At the r2SCAN with half a core hole level, an O atom (neighbours Ga at 1.87 Å (which has 5 O), Ga at 1.91 Å (4 O), In at 2.19 Å (5 O), In at 2.38 Å (6 O)) in am-InGaZnO$_{4}$ (pristine, quenched model 3, 1 eV broadening, energies calibrated against the measured ZnO peak) (remark: not checked against measurements; a learned potential made the glass) shows an oxygen K-edge photoabsorption cross section at peak 1 of 2 of 1.15 Mb and a maximum cross-section σ$_{max}$ of O K-edge absorption peak 2 of 2 of 0.82 Mb.